Task: estimate the DFT-r2SCAN result for a Zn atom (bonded to 4 O; 2.35 Å from the defect) (the lower in coupling of 2 such) at interstitial H (charge -1; as a hydroxyl; nearest metals Zn at 2.3 Å, Zn at 2.3 Å, Zn at 2.6 Å, In at 2.6 Å and In at 2.6 Å) in indium zinc oxide (amorphous, 1 In per 5 Zn) (remark: such values missed their lab check; a learned potential made the glass; metals trap two of the electrons, and in HSE06 such forms are almost never as stable as charge +1).
Answer: ⁶⁷Zn NQCC (C_Q) -29.7 MHz and asymmetry parameter η of the electric field gradient tensor 0.71

Q: What does DFT-HSE06 give for an O vacancy near the interface of HfSiO4 on Si(001) (1.2 Å into the amorphous HfSiO4 from interface 2, the lower (001) face of Si against HfSiO4, at a site bonded to 1 Hf + 1 Si) (remark: one site in one model)?
A: The net spin polarization N↑ − N↓ in charge state +1 is 1 μB, the shortest Si-Hf internuclear distance across the vacancy with the defect in charge state +1 is 3.99 Å and the largest Hirshfeld atomic magnetic moment, on Si, in charge state +1 is 0.49 μB.